Q: What does r2SCAN+rVV10 give for the Th2Ge2Te (001) surface (I4/mmm, tetragonal)?
A: The γ_surf is 0.5 J/m2.

Task: estimate the r2SCAN+D4 result for the thorium nitride fluoride (0001) surface (R-3m, rhombohedral).
Answer: γ_surf 0.6 J/m2

Q: What does r2SCAN+rVV10 give for the BaGaPbH (01-11) surface (P3m1, trigonal)?
A: The γ_surf is 0.8 J/m2.

Q: What does r2SCAN+rVV10 give for the wurtzite copper hydride (0001) surface (remark: may be polar)?
A: The γ_surf is 0.7 J/m2.

Q: What does r2SCAN give for the SrLa3ZnGa5 (001) surface (Amm2, orthorhombic)?
A: The γ_surf is 0.5 J/m2.

Q: What does r2SCAN+rVV10 give for the K2BaPo2 (01-11) surface (P-3m1, trigonal)?
A: The γ_surf is 0.3 J/m2.

Q: What does r2SCAN+rVV10 give for the (111) surface of PtIn2 (Fm-3m)?
A: The γ_surf is 1.1 J/m2.

Task: estimate the r2SCAN result for the LaNiIn (11-21) surface (P-62m, hexagonal) (no spin).
Answer: γ_surf 1.0 J/m2

Task: estimate the r2SCAN result for the ThSi2N2 (11-22) surface (P-3m1, trigonal).
Answer: γ_surf 1.4 J/m2

Q: What does r2SCAN give for the RbKAl2Si2 (001) surface (Pmma, orthorhombic)?
A: The γ_surf is 0.1 J/m2.

Q: What does r2SCAN give for the (10-12) surface of HfTi2 (P6/mmm)?
A: The γ_surf is 2.1 J/m2.

Task: estimate the PBE result for the LaY (10-10) surface (P-6m2, hexagonal).
Answer: γ_surf 0.8 J/m2

Q: What does r2SCAN give for the CaPdH2 (101) surface (P4/mmm, tetragonal)?
A: The γ_surf is 0.7 J/m2.

Task: estimate the vdW-DF3-opt2 result for the BiBrCl6 (11-2) surface (C2, monoclinic).
Answer: γ_surf 0.1 J/m2

Task: estimate the r2SCAN+rVV10 result for the Sc3TiAs4 (100) surface (Pm-3m, cubic).
Answer: γ_surf 0.9 J/m2

Q: What does r2SCAN+rVV10 give for the zirconium silicon selenide (001) surface (P4/nmm, tetragonal)?
A: The γ_surf is 0.4 J/m2.